DFT results

| crystal | space group | functional | result |
|---|---|---|---|
| triclinic SrLaFeVO6 | P1 | r²SCAN+U | mean Bader charge (Sr) 1.62 e; mean Bader charge (La) 2.16 e; mean Bader charge (Fe) 1.91 e; mean Bader charge (V) 2.20 e; mean Bader charge (O) -1.32 e |
| monoclinic Ta5S8 | C2/m | r²SCAN+rVV10 | volume 18 Å³ per atom |
| rhombohedral MgMn3O7 | R-3 | r²SCAN+U | volume 11 Å³ per atom |
| tetragonal VPd6Zn | P4/mmm | r2SCAN | elastic constant (C11) 230 GPa; elastic constant (C12) 156 GPa; elastic constant (C13) 155 GPa; elastic constant (C33) 221 GPa; elastic constant (C44) 97.0 GPa; elastic constant (C66) 99.7 GPa |
| tetragonal Ba2Pd4ZnSb3 | P-4m2 | r2SCAN | plasma frequency 3.89 eV; rms Fermi velocity 5.23 ×10⁵ m/s; resistivity times mean free path 18.7 ×10⁻¹⁶ Ω m²; lowest plasma frequency 2.75 eV; highest plasma frequency 4.35 eV; resistivity times mean free path along best axis 14.9 ×10⁻¹⁶ Ω m² |
| Ba4Cr2NbS9 | P321 | r2SCAN | computed band gap 0.6 eV |
| ZrNi2Ga5 | I4/mmm | r2SCAN | mean Bader basin volume (Zr) 14.8 Å³; mean Bader basin volume (Ni) 12.5 Å³; mean Bader basin volume (Ga) 15.3 Å³ |
| tetragonal La8SiSb5 | I-4 | r²SCAN+rVV10 | volume 32 Å³ per atom |
| cubic CaLaAgZn | F-43m | r2SCAN | interband ε2 (0.5 eV) 76; interband ε2 (0.75 eV) 27; interband ε2 (1 eV) 20; interband ε2 (1.25 eV) 15; interband ε2 (1.5 eV) 14; interband ε2 (2 eV) 13 |
| C10H8O6Zn | C2/c | r²SCAN+rVV10 shifted to the HSE06 gap | refractive index at long wavelengths 1.75; electronic permittivity 3.06; refractive index at 589 nm 1.81; birefringence at long wavelengths 0.266; birefringence at 589 nm 0.294; Abbe number 13 |
| monoclinic BaZnTeO5 | C2/c | r²SCAN shifted to the HSE06 gap | refractive index at long wavelengths 1.88; electronic permittivity 3.55; refractive index at 589 nm 1.93; birefringence at long wavelengths 0.056; birefringence at 589 nm 0.060; Abbe number 29 |
| monoclinic Na2Al2ZrS6 | C2/m | r2SCAN | r2SCAN gap without the coupling 1.87 eV |
| monoclinic BaAcAlS4 | P21/m | HSE06 | computed band gap 2.9 eV |
| orthorhombic RbNdHgTe3 | Cmcm | r²SCAN+rVV10 | hole mass (along a) 0.18 m_e; hole mass (along c) 1.4 m_e; hole mass (along b) 1.5 m_e |
| hexagonal LaPd4In6 | P-6m2 | r2SCAN | mean Bader basin volume (La) 24.4 Å³; mean Bader basin volume (Pd) 21.2 Å³; mean Bader basin volume (In) 20.1 Å³ |
| orthorhombic Ag2Br2F | Pnma | r2SCAN | nearest neighbours (Ag–F) 2.17 Å; nearest neighbours (Ag–Br) 2.61 Å |